Calculated properties

[HISS] cubic Y2O3, H interstitial (H_i), net magnetization 1 μB (q = 0), 0 μB (q = -1), metastable geometry for q = 0 (remark: one charge is never the lowest (negative U); this method missed its lab check): charge-state transition level (-/0) referenced to the VBM = 2.31 eV, charge-state transition level (-/0) under the CBM = 4.11 eV
[ωB97X-D3(BJ)] homogeneous gas-phase protolytic reaction between Mo(NH2)F5 and NH3 producing Mo(NH2)2F4 and HF: r(Mo–F) of the reacting bond in the first reactant = 1.83 Å, Mo–F Mayer bond order in the first reactant (reacting bond) = 0.95, Hirshfeld atomic charge on molybdenum in reactant 1 = 1.07 e, H–N interatomic distance for the bond undergoing reaction in the second reactant = 1.01 Å, second-reactant Mayer bond order for the H–N bond that undergoes reaction = 1.00
[r2SCAN-D4//ωB97X-D3(BJ)] gas-phase dissociative electron attachment e⁻ + Sb(NEtMe)2(OH) → Sb(NEtMe)(OH)⁻ + NEtMe (remark: not checked against measurements): 0 K thermochemical threshold energy = 1.16 eV
[LAK on r2SCAN geometries] amorphous gallium zinc oxide with an atomic Ga:Zn ratio of 1:5, Zn atom (bonded to 4 O; 3.43 Å from the defect) at interstitial H (charge -1; as H on metal; nearest metals Zn at 1.6 Å, Zn at 1.6 Å, Zn at 2.8 Å, Zn at 2.9 Å and Zn at 3.2 Å) (remark: such values missed their lab check; a learned potential made the glass; usually not the lowest form at this charge; includes a lasting rearrangement of the glass): electric quadrupole interaction constant C_Q(⁶⁷Zn) = 24.9 MHz
[DFT-r2SCAN] amorphous indium gallium zinc oxide with an atomic ratio of In:Ga:Zn = 5:1:6, O vacancy with one H 2.4 Å away (charge 0; as H on metal; the missing O was bonded to 2 In and 2 Zn; the metals nearest to the vacant site are In at 1.8 Å, In at 2.0 Å, In at 2.5 Å, Zn at 2.5 Å and Zn at 2.8 Å) (remark: not checked against measurements; a learned potential made the glass; it may ionize in a larger cell; this form is never the stable one in HSE06): RMS field spread σ_B of the whole In, Ga and H EPR hyperfine pattern about its center of gravity = 285.9 mT, standard deviation of the full EPR spectrum due to In, Ga and H hyperfine splittings excluding the largest-contributing nucleus = 82.0 mT, fractional spin participation ratio in a supercell of approximately 160 atoms = 0.073
[PBEsol on rescaled r2SCAN geometries] Ta2N (P-3m1), free-standing 1.47 nm thick (0001) film, atomic layers: 9, termination: Ta on N (both faces), unrelaxed first interlayer spacing: 1.26 Å, temperature: 300 K, current direction: [1-100] (remark: not checked against measurements): ballistic conductance per width G/W at -0.2 eV relative to the Fermi level = 12.5 G₀/nm, ballistic conductance per width G/W at -0.1 eV relative to the Fermi level = 11.4 G₀/nm, ballistic conductance per width G/W at +0.1 eV relative to the Fermi level = 9.32 G₀/nm, ballistic conductance per width G/W at +0.2 eV relative to the Fermi level = 10.4 G₀/nm
[r2SCAN ΔSCF] 4H-SiC (P63mc), interstitial Ti, 4H polytype, charge +4, atom: Ti with 6 C at 1.97 to 2.44 Å and 6 Si at 2.33 to 2.48 Å, part of the defect (remark: such values missed their lab check, which had only other elements; less sure, as charge may have moved towards the hole): Ti 2p core-level shift with respect to Ti_Si in the 0 charge state = 1.77 eV, core-hole screening contribution to the Ti 2p binding-energy shift with respect to substitutional Ti_Si with charge 0 = -0.32 eV
[LAK on r2SCAN geometries] amorphous indium zinc oxide with an atomic In:Zn ratio of 1:1, In atom (bonded to 5 O and 1 H; to 5 O without the defect; 2.21 Å from the defect) at an O vacancy holding one H (charge +1; as H on metal; the missing O was bonded to 1 In and 2 Zn; nearest metals Zn at 1.7 Å, Zn at 1.9 Å, In at 2.2 Å, Zn at 3.3 Å and Zn at 3.5 Å) (remark: such values missed their lab check, which had only other elements; a learned potential made the glass): C_Q (e²qQ/h) of ¹¹⁵In = 313 MHz
[DFT-r2SCAN] Zn at the Σ9 (221)[1-10] symmetric tilt grain boundary in fcc Rh, Rh-site substitution, solute areal density 1.15 nm⁻²: shortest Zn-Rh contact = 2.64 Å, net Bader charge of the Zn solute atom = 0.48 e, normal expansion relative to the clean grain boundary = 0.00 Å
[DD-RSH-CAM] InAl3As4 (P-43m), interstitial W, an ordered alloy (remark: a lower state may be missing; spin-orbit coupling matters here, and is left out; less sure for a partly filled d or f shell; this method missed its lab check): charge-state transition level (+/2+) referenced to the VBM = 0.68 eV, charge-state transition level (+/2+) under the CBM = 1.58 eV, charge-state transition level (0/+) referenced to the VBM = 1.18 eV, charge-state transition level (0/+) under the CBM = 1.07 eV
[DFT-PBEsol] Cl-doped Ru(0001)/bcc Ta(110) coincidence interface, 1 solute per 0.76 nm², 6:5 surface unit cell match, twist angle 19.5°, Ta strain 0.2% and -1.8% (remark: the same calculation in r2SCAN missed its lab check; an idealized interface, with no sites tried inside the Ta; the conductor would break within itself first): change in ideal work of separation per segregant atom, Rice-Wang thermodynamic model, segregant on the Ta fracture surface (negative if embrittling) = -5.31 eV
[r2SCAN+rVV10//rev-vdW-DF2] the reaction SiHOC(CH3)(CHC(CH3)(O))* → SiOC(CH3)(CHC(CH3)(O))* + H* on Ru(10-11) (remark: not checked against measurements): surface reaction energy ΔE, each adsorbate in its own cell = -0.78 eV
[r2SCAN+rVV10 on rev-vdW-DF2 geometries] hydroxylated monoclinic HfO2 (001) with a bridging OH coverage of 7.6 per nm², ordered monolayer of the aminosilane C14H16F17NSi (O-H* + R-SiMe2(NMe2) → O-SiMe2R* + HNMe2, R = 1H,1H,2H,2H-perfluorodecyl), packing density 2.53 molecules/nm², 2 per supercell (remark: not checked against measurements): average reaction energy per adsorbate (uncoated surface and gas as reference, negative = favourable) = -1.55 eV
[DFT-HSE06] α-Al2O3, La–Hf defect pair (La_Al–Hf_Al), charge +2, spin 1/2, about C1 symmetry, nucleus: Al with 6 O at 1.78 to 2.03 Å, 1.97 Å from the atom with the most spin (remark: the isotropic part lacks core polarization): a_iso(²⁷Al) = -13.6 MHz, ²⁷Al anisotropic hyperfine constant b (A∥ = a + 2b) = 0.65 MHz
[HSE06 on r2SCAN geometries] amorphous gallium zinc oxide with an atomic Ga:Zn ratio of 1:2, Zn atom (neighbours O at 1.91, 1.98 and 2.08 Å; H at 1.63 Å; nearest metal Zn at 2.73 Å; 1.63 Å from the defect) at interstitial H (charge -1; as H on metal; nearest metals Zn at 1.6 Å, Zn at 1.7 Å, Zn at 2.0 Å, Zn at 2.7 Å and Zn at 3.4 Å) (remark: such values missed their lab check; a learned potential made the glass; usually not the lowest form at this charge): electric quadrupole interaction constant C_Q(⁶⁷Zn) = 25.6 MHz, η (EFG) = 0.82
[DD-r2SCAN] β-Si3N4 (P63/m), H–Mg defect pair (H_i–Mg_Si), net spin moment: 1 μB for charge -2, 0 μB for charge -3 (remark: one charge is never the lowest (negative U); it has rearranged away from the named sites; the pair isn't bound at some charges; such values missed their lab check): vertical emission energy for radiative electron capture at charge state -2 = 0.75 eV, Franck-Condon photoionization energy for electron release from charge -3 = 4.88 eV, vertical emission energy for radiative capture of a hole by the defect in charge state -3 = 2.07 eV, vertical excitation energy from the VBM to the defect level, initial charge state -2 = 6.20 eV
[optB88-vdW//rev-vdW-DF2] SiH4* → SiH3* + H* step on Si-terminated t-MoSi2(112) at a C6H6 precoverage of 1.8 nm⁻², surface cell area 1.65 nm² (remark: the same calculation in rev-vdW-DF2 missed its lab check on clean surfaces' barriers): barrier height from the adsorbed reactant to the transition state = 0.55 eV, transition-state energy relative to the gas-phase reactant = 0.16 eV
[r2SCAN on HSE06 geometries] rutile SnO2 (P42/mnm), Hg on Sn's site, charge -1, spin 1/2, about C2h symmetry, nucleus: Sn with 6 O at 2.03 to 2.08 Å, 3.72 Å from the atom with the most spin, mean of 2 alike (remark: rough, as it's sensitive to the k-mesh; the isotropic part lacks core polarization): a_iso(¹¹⁹Sn) = 39.0 MHz, anisotropic ¹¹⁹Sn hyperfine coupling constant b (A∥ = a + 2b) = -2.93 MHz
[RPBE on rescaled rev-vdW-DF2 geometries] Hf incorporated at one Ru lattice site in the surface plane of RuAl(110) with mixed Al–Ru termination (remark: the same calculation in rev-vdW-DF2 missed its lab check on pure metals): Hf_Ru defect formation energy with chemical potentials from solid Hf and solid Ru = -0.55 eV, seg. energy (ref. like site at depth 4.2 Å, negative favors this site) = -0.77 eV
[RPBE ΔSCF on r2SCAN+rVV10 geometries] bare NiSi(010), in the setting Pnma, whose b is the shortest axis, N atom (bonded to 2 C and Zr, and to Si of the surface; one of 2 alike) of intact adsorbed ZrCp(NMe2)3, coverage 0.44 per nm² (remark: not checked against measurements; the thin slab distorts; the surface is metastable, as it has a lower form; partly dissociated, with a bond stretched by over 18%): core-level N 1s binding-energy shift (relative to N bonded to 2 C and Zr in gaseous ZrCp(NMe2)3, a mean over 3 such atoms, after adding the adsorbate-free surface's work function) = 0.72 eV
[DFT-HSE06] alpha-GaN, H–O defect pair (H_i–O_N), net magnetization 0 μB (q = +2), 1 μB (q = +1), metastable geometry for q = +2 (remark: one charge is never the lowest (negative U); the pair isn't bound at some charges): charge-state transition level (+/2+) referenced to the VBM = 2.90 eV, charge-state transition level (+/2+) under the CBM = 0.31 eV
[a mean-field microkinetic model on optB88-vdW//rev-vdW-DF2 (worse than guessing on published processes)] thermal ALD cycle IrH(PF3)4 / purge / O3 / purge for Ir on Ir(111), doses: 10 Pa for 2 s then 100 Pa for 10 s, with 5 s purges (remark: this model missed its lab check; saturation is unsure, as dense layers rebuild the surface; self-limited growth; not yet steady): net Ir atom uptake per ALD cycle at 200 °C = 3.5 atoms/nm², net Ir atom uptake per ALD cycle at 300 °C = 2.2 atoms/nm²
[DFT-HSE06] oxygen vacancy (V_O) in amorphous indium aluminum oxide with In:Al = 2:1, n = 10 electron-trap sites, E_F = E_CBM (remark: a learned potential made the glass; not checked against measurements): sites stable in the +2 charge state, as a share of all sites = 60 %, sites stable in the 0 charge state, as a share of all sites = 40 %
[HSE06 ΔSCF on r2SCAN+rVV10 geometries] OH-covered β-Ga2O3(010) (terminal hydroxyl density 5.8 nm⁻², bridging hydroxyl density 5.8 nm⁻²), O atom (in C2H6GaO; bonded to C and Ga, and to Ga of the surface; accepting an H bond from O) of the adsorbed product of the step O-GaMe2* + N2O → O-GaMe(OMe)* + N2 (earlier: GaMe3 binds at O-H and loses Me as CH4), adsorption density 0.73 nm⁻² (remark: not checked against measurements; the product may have lower forms): O 1s core-level shift (CLS) from the line of O bound to N in gas-phase N2O = -4.58 eV
[DD-RSH-CAM] cubic dysprosium sesquioxide, nickel-on-dysprosium substitution, on the 8a site with 6 O neighbours at a mean 2.28 Å (remark: this method missed its lab check on levels): ZPL position for electron capture by a center of charge 0 = 4.62 eV, Franck–Condon relaxation energy on electron trapping by the 0 charge state = 1.26 eV, mean phonon energy E_ph for capture of an electron by the 0 charge state = 65 meV, lower bound on the Huang–Rhys factor S for electron capture in charge state 0 = 19.5, classical barrier for nonradiative electron capture in the 0 charge state = 2.23 eV, free-to-bound emission peak (radiative electron capture, initial q = 0) = 3.35 eV
[rev-vdW-DF2] CH2CHCH2 adsorbate on NiAl(100), Al-terminated: d_min(C–Al), adsorbate C to surface Al = 2.03 Å, longest C-H bond length in the adsorbate = 1.11 Å, C-C bond length of the adsorbed species = 1.54 Å
[HSE06-D3(BJ)//r2SCAN+rVV10] β-ZrF4(100) + 1 ZrF4 unit, reaction Zr* + THF(g) → Zr(THF)* at the added Zr atom (originally bonded to 6 F), 1.54 nm² surface cell (remark: not checked against measurements): energy of reaction for ligand uptake = -1.46 eV
[DD-PBE0 on r2SCAN geometries] interstitial Ag in borosilicate glass at 4 B : 15 Si, defect charge 0, ensemble average over cells (remark: not checked against measurements; the glass is a bond-switching model): effective migration barrier over 10 Å, measured from the lowest site = 0.58 eV
[RPBE on rescaled rev-vdW-DF2 geometries] Si-terminated (021) surface of C49-TiSi2 containing one Ru-on-Ti point defect at a depth of 4.5 Å, axes a < c < b (remark: the same calculation in rev-vdW-DF2 missed its lab check on pure metals; the real surface would probably be partly covered by its own adatoms): Ru_Ti defect formation energy with chemical potentials from solid Ru and solid Ti = 1.62 eV
[DLPNO-CCSD(T)/CBS//B3LYP-D4 plus ωB97M-V/SMD solvation] Si-O bond cleavage of Si(OH)2F-OH by aqueous OH⁻, associative pathway, 3 additional explicit waters, etchant concentration 1 mol/L (remark: this method missed its lab check; the change with temperature is unreliable): common logarithm of the transition-state theory (TST) rate per bond per second in 1 molar etchant at 80 °C = 4.6
[DFT-r2SCAN] amorphous indium gallium oxide with an atomic In:Ga ratio of 1:5, O atom (bonded to 3 Ga; 3.64 Å from the defect) at interstitial H (charge -1; as a hydroxyl; nearest metals Ga at 2.5 Å, Ga at 2.5 Å, Ga at 2.6 Å, Ga at 2.6 Å and Ga at 3.0 Å) (remark: such values missed their lab check; a learned potential made the glass; metals trap two of the electrons, and in HSE06 such forms are almost never as stable as charge +1): ¹⁷O quadrupolar coupling constant C_Q = 5.17 MHz, η (EFG) = 0.28
[collision-limit rate theory on ωB97M-V//ωB97X-D3(BJ)] gas-phase Al(N(CH3)2)3 + Br -> Al(CH3NCH2)(N(CH3)2)2 + HBr (remark: no saddle was found, and the real rate may be far lower; the pair may be trapped as a complex): upper limit to log₁₀ k at 100 °C (high-pressure limit, k in cm³ molecule⁻¹ s⁻¹) = -9.9, upper limit to log₁₀ k at 200 °C (high-pressure limit, k in cm³ molecule⁻¹ s⁻¹) = -9.6, upper limit to log₁₀ k at 300 °C (high-pressure limit, k in cm³ molecule⁻¹ s⁻¹) = -9.5, upper limit to log₁₀ k at 400 °C (high-pressure limit, k in cm³ molecule⁻¹ s⁻¹) = -9.4